Simulation summary

| formula | system | method | remark | result |
|---|---|---|---|---|
| C2H6/hydroxylated α-Al2O3(0001), bridging OH density 15.3 nm⁻² | coverage 0.73 per nm², intact | r2SCAN+rVV10 | not checked against measurements | energy of adsorption, negative when adsorption is favorable -0.27 eV |
| MeCHO adsorbed on bare TiN(100) | coverage 0.86 per nm², intact | vdW-DF2 | the same calculation in r2SCAN+rVV10 missed its lab check | energy of adsorption, negative when adsorption is favorable -1.07 eV |
| SiCl4 adsorbed on bare Ge(100), with buckled dimers (p(2×2)) | coverage 0.78 per nm², intact | ωB97M-V//r2SCAN+rVV10 | the same calculation in r2SCAN+rVV10 missed its lab check; at best metastable, as a reacted form is lower in r2SCAN+rVV10 | energy of adsorption, negative when adsorption is favorable -0.55 eV |
| CH3CH2CH2CH3 adsorbed on Si-terminated tetragonal WSi2(112) | - | r2SCAN+rVV10//rev-vdW-DF2 | the same calculation in rev-vdW-DF2 missed its lab check | Ead (negative = bound) -0.40 eV; formation energy relative to CH4(g) and H2(g) 1.81 eV |
| trimethyl(pyrrolidino)silane adsorbed on amorphous SiO2 with 4.1 Si-CH3 per nm² | coverage 0.69 per nm², intact | HSE06-D3//r2SCAN+rVV10 | not checked against measurements; one small patch, and a learned potential made the glass | energy of adsorption, negative when adsorption is favorable -0.78 eV |
| AlH2(acac) adsorbed on Al-terminated RuAl(100) | acac: acetylacetonate | RPBE//rev-vdW-DF2 | the same calculation in rev-vdW-DF2 missed its lab check | Ead (negative = bound) -1.44 eV; formation energy relative to Al(s), CH4(g), H2O(g) and H2(g) 3.75 eV |
| iPrOH adsorbed on Si(111), with one H on each top Si atom | coverage 0.87 per nm², intact | HSE06-D3//r2SCAN+rVV10 | not checked against measurements | energy of adsorption, negative when adsorption is favorable -0.32 eV |
| HF adsorbed on a free monolayer of MoS2, with one top S in 16 missing | coverage 0.72 per nm², intact | RPA+rSE@PBEsol//r2SCAN+rVV10 | not checked against measurements; probably bound too strongly, as single excitations are large | energy of adsorption, negative when adsorption is favorable -0.17 eV |
| BuOH adsorbed on Ru(0001), with a quarter layer of O in hcp hollows (2×2) | coverage 0.99 per nm², intact | r2SCAN+rVV10 | not checked against measurements | energy of adsorption, negative when adsorption is favorable -1.41 eV |
| CoCp(CO)2 adsorbed on bare Ir(111) | coverage 0.98 per nm², intact | rev-vdW-DF2 | the same calculation in r2SCAN+rVV10 missed its lab check; partly dissociated, with a bond stretched by over 18%; at best metastable, as a reacted form is lower in r2SCAN+rVV10 | energy of adsorption, negative when adsorption is favorable -2.45 eV |
| AlH2(iPr-amd) adsorbed on Cu(111) | iPr-amd: N,N'-diisopropylacetamidinate | RPBE//rev-vdW-DF2 | the same calculation in rev-vdW-DF2 missed its lab check; some starts fell apart, so it may be short-lived | Ead (negative = bound) -0.49 eV; formation energy relative to Al(s), CH4(g), NH3(g) and H2(g) 7.45 eV |
| Si2Cl6 adsorbate on NH2/NH-terminated β-Si3N4(0001) (6.0 NH2 nm⁻², 6.0 NH nm⁻²) | coverage 0.67 per nm², intact | RPBE-D3//r2SCAN+rVV10 | not checked against measurements | energy of adsorption, negative when adsorption is favorable -0.67 eV |